Compound; Symmetry; System; Functional; Remark; Result
niobium trisulfide; P2_1/c; -; r2SCAN+rVV10 with HSE06 band edges; -; "p-type limit of E_F − E_V 0.18 eV; E_C − E_F at the n-type dopability limit -0.79 eV"
2H-copper indium oxide; -; -; r2SCAN with HSE06 band edges; -; "p-type limit of E_F − E_V -0.35 eV; E_C − E_F at the n-type dopability limit -0.21 eV"
Ca(SCN)2; C2/c; interstitial Ca, in equilibrium with the phases into which the crystal would decompose; r2SCAN with HSE06 band edges; further charges may be stable; formation energy with the Fermi level at midgap 3.92 eV
O5Sr2Ti2; P4/mmm; -; DFT (r2SCAN); -; ΔE_f -3.18 eV atom⁻¹
Ac3IS8Si2; C2/c; Si_S, Wyckoff position 8f (0.22, 0.43, 0.41), at the chemical potential limit most favorable to the defect; r2SCAN+rVV10 with HSE06 band edges; further charges may be stable; "formation energy at the VBM for charge state +4 -1.58 eV; formation energy at the VBM for charge state +3 -0.36 eV; formation energy at the VBM for charge state +2 0.58 eV; formation energy at the VBM for charge state +1 1.92 eV; formation energy at the VBM for charge state 0 3.49 eV; formation energy at the VBM for charge state -1 5.64 eV"
zinc-blende GaSb; F-43m; Ga on Sb's site next to Zn on Ga's site; hybrid DFT (HSE06); Ga_Sb(-1) may not be converged; pairing energy (energy cost of separating the pair) for Ga_Sb[-] + Zn_Ga[-] ⇌ (Ga_Sb–Zn_Ga)[2-] -0.28 eV
Br6Li2Mn; P-31m; -; r2SCAN+U+rVV10; -; "exfoliation energy normalised by in-plane area 11.6 meV Å⁻²; exfoliation energy per atom 47 meV per atom; exfoliation energy for a more favorable stacking order 13.3 meV Å⁻²; single-layer ionization energy (IE) 7.34 eV"
P4Pr3Rb3S16; P-1; Mg_Pr, on the 2i (0.25, 0.47, 1.0) site; r2SCAN+rVV10 with HSE06 band edges; further charges may be stable; "ZPL of the conduction-band-to-defect transition (initial charge state 0) 2.52 eV; E_rel (e⁻ capture at q = 0) 0.72 eV; ⟨ħω⟩ (e⁻ capture, initial q = 0) 37 meV; Huang–Rhys factor (lower bound) for electron capture in the 0 charge state 19.5; classical energy barrier to non-radiative electron capture by the defect in charge state 0 1.13 eV; photoluminescence peak energy for radiative recombination of a conduction-band electron with the defect in charge state 0 1.80 eV"
barium antimonate(10-10) slab; P-31m; terminated by a half-occupied layer of BaO2, with Sb beneath, from the bulk band edges; DFT (r2SCAN); -; ionisation energy 6.96 eV
sodium dichromate(001) slab; P-1; Na-terminated, with NaO beneath, from the bulk band edges; hybrid DFT (HSE06); -; CBM depth below vacuum 3.36 eV
rock-salt lead selenide; -; O_Se, under the most favorable growth conditions for the defect; r2SCAN+rVV10 with HSE06 band edges; -; formation energy with the Fermi level at midgap 0.91 eV
CaF2; Fm-3m; Y on Ca's site next to Y on Ca's site; hybrid DFT (HSE06); the host may rearrange around Y_Ca–Y_Ca(0); "metastable (+/0) level relative to the valence band maximum 7.93 eV; metastable (+/0) level's depth below the conduction band minimum 1.52 eV"
β-Mo2O8RbSm; -; V_Rb; r2SCAN with HSE06 band edges; "further charges may be stable; 4f levels left out"; "(0/-) level relative to the valence band maximum 1.26 eV; (0/-) level's depth below the conduction band minimum 3.85 eV"
ordered Mg0.2Cd0.8Te; R3m; Te_Cd, Wyckoff site 3a, x = 0, y = 0, z = 0.4; r2SCAN+rVV10 with HSE06 band edges; further charges may be stable; "(2+/+) level relative to the valence band maximum 0.13 eV; (2+/+) level's depth below the conduction band minimum 1.66 eV; (+/0) level relative to the valence band maximum 0.44 eV; (+/0) level's depth below the conduction band minimum 1.35 eV; (0/2-) level relative to the valence band maximum 1.24 eV; (0/2-) level's depth below the conduction band minimum 0.54 eV"
CoIr7; Fm-3m; Ir vacancy (V_Ir) diffusion, path: the easiest; r2SCAN on a learned potential's paths; -; diffusion energy barrier 2.52 eV
YRh2B2C; I4/mmm; (101) surface, ending in half a plane of Y over Rh; DFT (r2SCAN); -; surface formation energy 2.04 J/m2